{"formula": "amorphous SiO2 with 4.1 OH per nm²", "case": "C atom (in C12H34N4Zr; bonded to 3 H and C; 1.3 Å above the adsorbate-free surface's top heavy atom; one of 3 alike) of reacted Zr(NEtMe)4 (turned into C12H34N4Zr (with H2 from the slab, on O)), coverage 0.69 per nm²", "xc": "r2SCAN on r2SCAN+rVV10 geometries", "remark": "one small patch, and a learned potential made the glass; the surface is metastable, as it has a lower form; other products may be lower", "ground-state partial charge on C from Bader analysis [e]": 0.02, "Bader charge on C in the core-hole state, including the charge of the hole [e]": -1.10, "core-hole-induced increase in the adsorbate's Bader electron count (overestimates CT)": 0.05, "range of initial-state C 1s core-level shifts among like atoms (max − min) [eV]": 0.22}